Computed values

1. AgCuO(100) (P4$_3$22), 4.4-Å-thick slab: optB88-vdW ionization potential (IP) 5.40 eV
2. alpha-SnS(010) (Pnma), 4.0-Å-thick slab: GGA-PBE surface formation energy 0.23 J m⁻²
3. GeSiO$_4$(010) (Cmmm), 6.1-Å-thick slab: GGA-PBE ionization potential (IP) 7.94 eV
4. Ti4Ge3Si5 (C2): r²SCAN a-axis lattice constant 4.875 Å, lattice constant b 8.381 Å, c lattice constant 8.611 Å
5. CuSnO$_2$ (P4mm): rev-vdW-DF2 (remark: doubtful) electronic density of states near the Fermi level (within about 0.2 eV) 0.410 states/eV per atom, average Fermi velocity 3.445 10⁵ m/s
6. beta-GaSe (P63/mmc), sheet, 1 layer: HSE06@PBE EA 3.36 eV [experimental value: GaSe (phase not stated): electron affinity = 3.35 eV]
7. B$_2$TaNbO$_8$ (I$\bar{4}$m2): MACE-MPA-0 (machine-learned potential) Hill-averaged shear modulus G$_H$ 135.4 GPa, Hill Young's modulus E$_H$ 341.4 GPa, highest Gamma-point phonon wavenumber of the calculated cell 939.9 1/cm, ΔH$_{mix}$ relative to BNbO$_4$ (I41/amd) and BTaO$_4$ (I41/amd) -0.783 meV atom⁻¹, Poisson's ratio from the Hill-averaged bulk and shear moduli 0.261, speed of sound (longitudinal, polycrystalline) 8.073 km/s
8. HfZrO4 (Pmmn), (100) surface, 3.6 Å film: r2SCAN+D3(BJ) ionization potential (IP) 6.41 eV
9. Mg4GeSiO8 (P3m1): HSE06@PBE calculated largest gap near E$_F$ 5.928 eV, calculated energy gap between occupied and unoccupied states 5.928 eV
10. CaCu4Pt (P-6m2): PET-OMAD-S (machine-learned potential) Hill-averaged shear modulus G$_H$ 49.50 GPa, Hill Young's modulus E$_H$ 129.8 GPa, highest Gamma-point phonon wavenumber of the calculated cell 262.3 1/cm, ΔH$_{mix}$ relative to CaCu$_5$ (P6/mmm) and CaPt$_5$ (P6/mmm) -102.3 meV atom⁻¹, Poisson's ratio from the Hill-averaged bulk and shear moduli 0.311, speed of sound (longitudinal, polycrystalline) 4.487 km/s
11. TiSiC$_2$ (P3m1), substitutional phosphorus impurity at the carbon site (P$_{C}$) (site 2 of 6), site fraction 1/18: GGA-PBEsol M$_{tot}$ per cell 1 Bohr magnetons, highest spin moment of any atom 0.113 Bohr magnetons
12. InGa2P2Sb (P3m1), (11-20) surface, 4.1 Å film: revPBE EA 3.41 eV